compound; system; theory; remark; initial-state O 1s binding-energy shift (relative to its element's mean in the defect-free film) [eV]; initial-state O 1s binding-energy shift (relative to the same atom without the defect) [eV]
low-density a-InGaZnO4 (ρ = 5.53 g/cm³); "O atom (bonded to 1 In and 2 Ga; 2.76 Å from the defect) (the lower in shift of 2 such) at an O vacancy holding two H (charge +2; as one H on metal and a hydroxyl; the missing O was bonded to 2 In, 1 Ga and 1 Zn; nearest metals Ga at 1.7 Å, Zn at 2.0 Å, In at 2.6 Å, In at 2.9 Å and Ga at 3.1 Å)"; r2SCAN; "not checked against measurements; a learned potential made the glass; without the cell's charged background, about 0.2 eV higher per unit of positive charge; with the core hole its sign may differ"; 0.71; -0.14